## Ta$_{3}$NbW$_{2}$Ru$_{2}$ (Pmm2), neutral W$_{Ta}$ defect (site 1 of 3), 32-atom cell, from the pure elements
SevenNet-l3i5 (machine-learned potential) results
defect formation enthalpy ΔH$_{f}$: 0.56 eV

## PtNi2Al3 (P-3m1), (10-10) surface, 10.8 Å film
HISS results
theoretical bandgap: 0.00 eV

## Nb2W2S5Se3 (P1), Br substituting for Se (site 1 of 3), 1 in 6
rVV10 results
ΔE$_{sub}$: 0.47 eV

## VNiGe (P2$_{1}$/m), (010) surface plane, 12.1 Å film
DFT-LDA results
near-Fermi-level density of states (DOS, window half-width ≈ 0.2 eV): 0.795 states/eV per atom

## PdGaAl (I4mm)
DFT (r2SCAN) results
theoretical bandgap: 0.00 eV

## yttrium orthovanadate (YVO$_{4}$) (I4$_{1}$/amd), W$_{Y}$ defect, 1 in 6
vdW-DF-cx results
remark: doubtful: it includes the strain energy of another functional's geometry
ΔE$_{sub}$: 8.34 eV

## Nb$_{4}$Co$_{5}$NiAl$_{2}$ (Amm2)
DFT (r2SCAN) results
density: 8.256 g/cc
average nearest-neighbor distance: 2.476 angstrom
a: 7.601 angstrom
length of lattice vector b: 4.893 angstrom
c-axis lattice parameter: 8.426 angstrom
mean Co–neighbor distance (12 nearest neighbors): 2.609 angstrom

## Ca4Al3Si (Pmm2), Ga substituting for Si, 1 in 4
BEEF-vdW results
ΔE$_{sub}$: 0.14 eV